DFT results

Mn<sub>2</sub>Cr<sub>3</sub>AlSe<sub>8</sub> (space group R-3m), substitutional S on the Se site (next to 3 Cr and 1 Mn), 1 in 16 / r²SCAN / calculated largest gap near E<sub>F</sub>: 0.673 eV / calculated energy gap between occupied and unoccupied states: 0.673 eV
zircon-type gadolinium vanadate, substitutional As on the O site, 1 in 24 / EV93 / calculated largest gap near E<sub>F</sub>: 0.726 eV / calculated energy gap between occupied and unoccupied states: 0.565 eV
FeRh<sub>2</sub>Co (space group I-4m2) / BLYP / density of states within about 0.2 eV of the Fermi energy: 1.393 states/eV per atom / mean carrier speed at the Fermi energy: 2.528 10⁵ m/s / spin polarisation in the vicinity of the Fermi level: 9.85 % / max. atomic spin moment m<sub>s</sub>: 2.701 Bohr magnetons
Lu<sub>2</sub>MoO<sub>6</sub> (101) surface (space group I-42m), 15.4 Å film / HISS / calculated direct band gap: 5.307 eV
AlCl3 (space group R-3), sheet, 1 layer / HSE06+D3 (remark: doubtful) / directionally averaged hole effective mass (harmonic mean): 1.934 m_e
SrRuGa (101) surface (space group P4/nmm), 7.5 Å film / HSE06 (remark: doubtful) / density of states within about 0.2 eV of the Fermi energy: 0.269 states/eV per atom
CsLaSTe (space group R3m), neutral vacant Cs site, 28-atom cell / DSH / calculated largest gap near E<sub>F</sub>: 2.285 eV / max. atomic spin moment m<sub>s</sub>: 0.125 Bohr magnetons
Y<sub>2</sub>Zn<sub>4</sub>GaAl<sub>3</sub> (space group P-4m2), neutral native Y interstitial, 30-atom cell / optB88-vdW / density of states within about 0.4 eV of the Fermi energy: 0.326 states/eV per atom
Pb<sub>7</sub>S<sub>2</sub>Se<sub>2</sub>Te<sub>3</sub> (space group C2/m) / HSE06 / unit cell dimension a: 7.663 angstrom / b: 4.423 angstrom / cell parameter along the c axis: 25.44 angstrom
VCoSi (001) surface (space group Pnma), 6.8 Å film / GGA-PBEsol / calculated E<sub>gap</sub>: 0.00 eV
B20 RuGe, substitutional Si on the Ru site, 1 in 16 / HSE06 (remark: doubtful: it includes the strain energy of another functional's geometry) / substitution energy E<sub>sub</sub>: 2.73 eV
Ru<sub>2</sub>ZnO<sub>6</sub> (space group P4<sub>2</sub>/mnm), substitutional Mo on the Ru site, 1 in 8 / HSE06 (remark: doubtful: it includes the strain energy of another functional's geometry) / substitution energy E<sub>sub</sub>: -4.61 eV
Pt<sub>2</sub>Si (diplatinum silicide) (space group P-62m), substitutional Ge on the Si site (site 1 of 2), 11.1% Ge / HISS / density of states within about 0.4 eV of the Fermi energy: 0.129 states/eV per atom
ScAlNb<sub>2</sub>O<sub>8</sub> (space group Cm), neutral native Nb interstitial, 36-atom cell / r²SCAN (remark: doubtful: the result may have an error that comes from the set-up or the analysis) / max. atomic spin moment m<sub>s</sub>: 0.336 Bohr magnetons
ScCoSn4 (space group Fmmm), Rh substituting for Co, 1 in 4 / optB88-vdW / density of states within about 0.4 eV of the Fermi energy: 0.540 states/eV per atom
Nb2WS4Se2 (space group Cm), sheet, 1 layer / rVV10 / calculated E<sub>gap</sub>: 0.00 eV
ZnAl<sub>3</sub>, (110) film, about 8 Å thick ({100} on the underlying cubic axes), with In for the outermost Al / HSE06 / work function φ: 3.85 eV
La4Cd2Zn2Sb3PO4 (space group Fmm2) / HSE06 (remark: doubtful: it includes the strain energy of another functional's geometry) / E<sub>mix</sub> (ref. La<sub>2</sub>CdZnSb<sub>2</sub>O<sub>2</sub> and La<sub>2</sub>CdZnP<sub>2</sub>O<sub>2</sub>, both P-4m2): 11.41 meV atom⁻¹
Ta<sub>3</sub>Mo<sub>5</sub> (100) surface (space group I4/mmm), 11.2 Å film / HSE06 (remark: doubtful) / density of states within about 0.2 eV of the Fermi energy: 0.587 states/eV per atom
Y2Te3 (space group Fddd), (100) surface, 8.6 Å film / HISS / electron affinity: 3.87 eV
HgP<sub>2</sub> (001) surface (space group P4<sub>3</sub>2<sub>1</sub>2), 14.7 Å film / LDA / ionization potential (IP): 4.87 eV
TaAl (100) surface (space group I4<sub>1</sub>/amd), 9.8 Å film / r²SCAN / average nearest-neighbor distance: 2.757 angstrom / vertical distance between the film's topmost and bottommost nuclei: 7.896 angstrom / minimum nearest-neighbour distance: 2.716 angstrom
MgCdSSe (space group Pmc2<sub>1</sub>), substitutional Sb on the Se site, 1 in 8 / HSE06 / unit cell dimension a: 4.163 angstrom / b: 7.330 angstrom / cell parameter along the c axis: 6.868 angstrom / ⟨d<sub>NN</sub>⟩ (dopant site, 4-fold coordination): 2.805 angstrom / per-atom volume change ΔV/V<sub>0</sub>: 1.586 %
ScZr<sub>2</sub>Fe (space group Pnma) / HSE06 / density of states within about 0.4 eV of the Fermi energy: 0.780 states/eV per atom